First-principles data

Formula; Space group; Functional; Birefringence; Refractive index
ZnWNF5; P4; r2SCANh, of the electrons alone, at long wavelengths; 0.284; 1.615